DFT results

B2GP-PLYP-D3(BJ)//ωB97X-D3(BJ) predicts that gaseous InMe3(thf) (name: trimethyl(tetrahydrofuran)indium) (remark: not checked against measurements) has a first vertical ionization energy of 8.32 eV and an adiabatic IE of 7.16 eV. r²SCAN ΔSCF on r²SCAN+rVV10 geometries gives a C atom (in CH3; bonded to 3 H, and to 3 Mo of the surface; one of 2 alike) of the adsorbed product of the step AlMe2* → AlMe* + Me* (earlier: AlMe3 monomer dissociates at its bond to Me) on bare Mo(110) (coverage 0.89 per nm²) (remark: its lab check passed, but had no case like this; the product may have lower forms) a C 1s binding energy (referenced to the Fermi level, calibrated to one measured line) of 284.17 eV. RPBE//r²SCAN+rVV10 gives a full inhibitor layer of N,N-dimethylaniline (bound by PhNMe2 → C8H10N* + ½ H2) on clean TiN(100) (1.78 nm² cell, 2.2 molecules per nm²) (remark: r2SCAN+rVV10 missed its lab check on layers' densities and losses; its electronic state is in doubt) a mean reaction energy per molecule of 1.11 eV and a reaction energy for refilling the vacancy left by the most weakly bound molecule of 1.21 eV. LAK on r²SCAN geometries predicts that an In atom (bonded to 5 O; 2.92 Å from the defect) at interstitial H (charge -1; as a hydroxyl; nearest metals Ga at 2.6 Å, In at 2.9 Å, In at 3.0 Å, Ga at 3.8 Å and Zn at 3.8 Å) in InGaZnO₄ in a low-density amorphous state at 4.75 g/cm³ (remark: such values missed their lab check, which had only other elements; a learned potential made the glass; metals trap two of the electrons, and in HSE06 such forms are almost never as stable as charge +1) has a C_Q (e²qQ/h) of ¹¹⁵In of 144 MHz. DD-PBE0 on HSE06 geometries gives a nitrogen–gallium divacancy in wurtzite gallium mononitride (space group P6₃mc) (charge +1, spin 1/2, about C1 symmetry, nucleus: Ga with 4 N at 1.93 to 1.95 Å, 1.93 Å from the atom with the most spin) (remark: the isotropic part lacks core polarization) a ⁶⁹Ga isotropic hyperfine coupling of -94.3 MHz and a ⁶⁹Ga anisotropic hyperfine parameter b (A∥ = a + 2b) of 3.88 MHz. DD-r²SCAN gives a silicon-site vacancy in 4H-carborundum (space group P6₃mc) (on the quasi-cubic site of Si, net spin 2 μB at charge -2 and 1 μB at charge -3) (remark: such values missed their lab check) a luminescence band width at 0 K for capture of a hole by the defect with charge -3 of 0.39 eV. HSE06 on r²SCAN geometries gives InP (F-43m) with Se on 3.12% of the P sites (6.1×10²⁰ cm⁻³) (periodic array of neutral dopants, at the undoped r2SCAN+rVV10 lattice, no spin-orbit coupling) (remark: not checked against measurements) an electron Fermi energy (E_F − E_c) from the unperturbed host band structure at the same carrier concentration of 0.979 eV and a N(E_F) of the undoped host with rigid bands filled to the same electron concentration of 3.7e+21 per eV per cm³. r2SCAN gives an N(Si)2 dangling-bond defect near the interfaces of Si₃N₄ with the polar faces of Al₀.₂₅Ga₀.₇₅N (1.8 Å into the amorphous Si3N4 from interface 2, the N face, (000-1), of Al0.25Ga0.75N against Si3N4, total charge 0, reaction: among the atoms of N• + H2, a step that breaks N-H and N-H and forms N-Si, N-H and Si-H) (remark: one path at one site in one model; the products have a lower arrangement; not checked against measurements) a ΔE_rxn of 1.81 eV. ωB97X-D3(BJ) predicts that the gas-phase formation of Zn(CH₃O)Cl and HCl from ZnCl₂ and CH₃OH by protonolysis has a molar reaction entropy Δ_rS at T = 298 K and p = 1 bar of 4.4 J/(mol K) and a reaction zero-point energy change ΔE_ZPE of -11.7 kJ mol⁻¹. ωB97M-V//r²SCAN+rVV10 predicts that the reaction Ru(tmm)(CO)3 → RuC7H6O3* (in which the surface's Si-N bond parts; Ru(tmm)(CO)3 = tricarbonyl(trimethylenemethane)ruthenium) on amorphous Si₃N₄ surface with 4.3 F atoms and 4.3 NH groups per nm² (1.16 nm² cell) (remark: r2SCAN+rVV10 missed its lab check on barriers; its edge-sharing tetrahedra may be unusually reactive; one patch of a glass that a learned potential made; the slab has a lower form) has an activation barrier from the adsorbed state of 2.23 eV and a ΔE‡ relative to the separated reactants of 1.50 eV. r2SCAN predicts that H trapped at a vacancy of Zr in ZrN (space group Fm-3m) (H next to 1 N, including the vacancy's formation, H taken from H2 gas, removed Zr referred to the pure element) (remark: not checked against measurements) has a heat of solution without zero-point correction of 3.24 eV and a heat of solution with zero-point correction of 3.39 eV. PBE0-D3(BJ)//ωB97X-D3(BJ) gives the gas-phase dissociative electron attachment e⁻ + WO2(OEt)2 → WO2(OEt) + OEt⁻ (remark: not checked against measurements) a thermodynamic threshold energy at 0 K of 3.02 eV. r²SCAN+rVV10 gives the reaction AlMe3 → C3H8Al* + H* (by C-H scission; AlMe3 = trimethylaluminium) at a full inhibitor layer of acetic acid (bound by AcOH → C2H3O2* + ½ H2; 7.6 per nm²), less one molecule per cell, on bare ruthenium(0001) (1.57 nm² cell) (remark: an unconfirmed saddle; the inhibitors move aside, over an unknown barrier) a Bader charge on the reacting C atom in the transition state of -0.77 e and a Bader charge on the reacting H atom in the transition state of 0.03 e. LAK + defect scattering theory predicts that platinum on the vanadium site in vanadium disilicide (VSi₂) (space group P6₂22) (remark: not checked against measurements; only the initial slope, as a whole at.% may add far less) has a direction-averaged residual resistivity per atomic percent in the dilute limit of 74.9 μΩ cm per at.%. r2SCAN predicts that F on O's site in amorphous In-Zn oxide (In:Zn = 5:1) (at an O site originally bonded to In at 2.08 Å, In at 2.17 Å, In at 2.28 Å, In at 2.29 Å) (remark: a learned potential made the glass; not checked against measurements; one site in one model; in a larger cell the conduction band may take its electrons) has a trap depth E_c − E_t (+/-) of -0.75 eV. optB88-vdW//r²SCAN+rVV10 predicts that the reaction [C2H5O]* + Ru(EtCp)2 → EtCp* + [C2H5O]Ru(EtCp) (Ru(EtCp)2 = bis(ethylcyclopentadienyl)ruthenium) at a full inhibitor layer of ethanol (bound by EtOH + OH* → C2H5O* + H2O; 4.7 per nm²) on a-Ta₂O₅ with a surface OH coverage of 4.7 per nm² (1.27 nm² cell) (remark: not checked against measurements; from a constrained structure, not a true saddle; one patch of a glass that a learned potential made; the products lie above the transition state; the slab has a lower form) has a ΔE‡ relative to the separated reactants of 1.86 eV. RPBE//r²SCAN+rVV10 predicts that the etch step (*O)2SiF2 + HBr(g) → (*O)SiBrF2 + *OH (HBr breaking the Si-O back bond; once the site has reacted with 1 HF) on α-cristobalite SiO2(101) with 4.9 single silanols per nm² (1.63 nm² cell) (remark: not checked against measurements) has an E_ads = E(surface + reactant) − E(surface) − E(reactant) of -0.05 eV, a reaction energy from separated reactants to product of 0.75 eV and a ΔE_r for the best of the sites examined (separated reactants to product) of 0.37 eV. LC-ωPBE-D3(BJ)/SMD//B3LYP-D4 predicts that the aqueous cleavage of the Si-F bond of Si(OSiH3)(OH)2-F (a cluster model of fluorinated SiO2) by acid hydrolysis with H3O⁺ (3 further explicit waters, etchant at 1 mol/L, associative path) (remark: this method missed its lab check; the change with temperature is unreliable; probably too high, as the hydronium must stay beside the bond) has a log10 of the per-bond transition state theory rate in s⁻¹ at 80 °C in 1 M etchant of -4.1 and a log10 of the per-bond transition state theory rate in s⁻¹ at 160 °C in 1 M etchant of -3.0. r²SCAN+rVV10 predicts that a free-standing α-Al₂O₃(011̄2) slab (corundum, R3̄c) with 8 cation layers (indexed on a 4.8 × 4.8 × 13.0 Å cell, with 1 NH3 taken up on each face per 24 Å² cell) (remark: not checked against measurements) has an effective co-ordination number of cation layer 1, counting inwards from each face and averaging the two of 5.3, an effective co-ordination number of cation layer 2, counting inwards from each face and averaging the two of 5.8, an effective co-ordination number of cation layer 3, counting inwards from each face and averaging the two of 5.8 and an effective co-ordination number of cation layer 4, counting inwards from each face and averaging the two of 5.8. DD-RSH-CAM predicts that carbon on the beryllium site in wurtzite beryllium monoxide (space group P6₃mc) has a shortest C–O separation, defect charge -1 of 1.17 Å, an off-centre displacement of the C atom at charge -1 of 1.66 Å, a shortest C–O separation, defect charge -2 of 1.26 Å, an off-centre displacement of the C atom at charge -2 of 1.74 Å, a shortest C–O separation, defect charge -3 of 1.36 Å and an off-centre displacement of the C atom at charge -3 of 1.80 Å. ωB97M-V//ωB97X-D3(BJ) predicts that the gas-phase dissociative ionization e⁻ + nBuOH → nPr + CH2OH⁺ + 2 e⁻ (parent molecule: 1-butanol) has a thermodynamic threshold energy at 0 K of 11.09 eV. r²SCAN with HSE06 band edges gives iron on the aluminum site in magnesium aluminium oxide spinel (remark: such peaks were too low in GaN; this method missed its lab check on levels) a peak photon energy emitted if hole capture by the -1 charge state is radiative of 3.52 eV. r²SCAN (VASP) predicts that Heusler Pd₂ZrAl (remark: not checked against measurements; the lattice has imaginary phonons at 295 K in one or more functionals) has a ballistic-limit conductance per cross-sectional area, current crossing the (001) plane of 0.600 ×10¹⁵ S/m², a ballistic-limit conductance per cross-sectional area, current crossing the (110) plane of 0.672 ×10¹⁵ S/m², a ballistic-limit conductance per cross-sectional area, current crossing the (111) plane of 0.715 ×10¹⁵ S/m² and a direction-averaged specific Sharvin conductance of 0.670 ×10¹⁵ S/m². harmonic transition-state theory on RPBE//rev-vdW-DF2 gives the reaction IrF5* + AlH3F* → IrHF5* + AlH2F* on Ir(111) (remark: a bond is so stretched that an adsorbate may be little more than its pieces; the barrier may be far too high, as the path may not begin at the reactant's lowest pose; no saddle, and the path may rise further) a log10 of the forward rate coefficient in s⁻¹ per surface site at 200 °C, for unit coverages of the reactants of -12.2, a log10 of the forward rate coefficient in s⁻¹ per surface site at 300 °C, for unit coverages of the reactants of -7.9, a log10 of the forward rate coefficient in s⁻¹ per surface site at 400 °C, for unit coverages of the reactants of -4.9 and a log10 of the reverse rate constant in s⁻¹ at 300 °C, per site at unit coverages of -4.9.